First-principles data

DFT (r2SCAN) predicts that PbDyLi2 (space group Fm-3m, cubic) (remark: 4f levels left out) has a theoretical band gap of 0.0 eV.
hybrid DFT (HSE06) predicts that Pb2CsBrF4 (space group P-3m1, trigonal) has a theoretical band gap of 4.3 eV.